Computed values

| Compound | Case | Theory | Remark | Result |
|---|---|---|---|---|
| low-cristobalite SiO<sub>2</sub>(101) surface with 4.9 F per 100 Å² | etch step (*O)3SiF + H(g) → (*O)2SiF• + *OH (H• breaking the Si-O back bond, from the O side), 1.63 nm² cell | HSE06-D3(BJ)//r²SCAN+rVV10 with a ωB97M-V cluster correction | r2SCAN+rVV10 missed its lab check on barriers; a lower path may exist; semilocal DFT tends to lower or remove radicals' barriers | E(TS) − E(adsorbed reactants) 1.89 eV; ΔE‡ measured from the separated reactants 1.90 eV; energy barrier for the reverse reaction 0.68 eV; overall activation energy (maximum energy increase from any state to any subsequent state) 1.90 eV |
| dimerized silicon (100)-(2×1) whose dimers each carry one hydrogen atom and one OH group, the latter always on the same side of the row | reaction O-H* + O-InMe2* → (O)2InMe* + CH4 (later ligand exchange; following O-H* + InMe3 → O-InMe2* + CH4; the grafted In is bonded to one O and one OH of the surface), 1.18 nm² cell | RPBE//r²SCAN+rVV10 | r2SCAN+rVV10 missed its lab check on barriers | reaction barrier 1.14 eV; E<sub>a</sub>,rev (from adsorbed products) 1.39 eV |
| hydroxylated α-Al<sub>2</sub>O<sub>3</sub>(0001) with 15.3 bridging OH per nm² | reaction O-H* + TaF5 → O-TaF4* + HF (first ligand exchange), 1.37 nm² cell | r²SCAN+rVV10 | this method missed its lab check on barriers | E(TS) − E(adsorbed reactants) 0.64 eV; E(TS) − E(separated reactants) -1.39 eV; E<sub>a</sub>,rev (from adsorbed products) 0.93 eV; maximum rise in energy from any state to a later one on the full reaction and desorption profile 0.76 eV |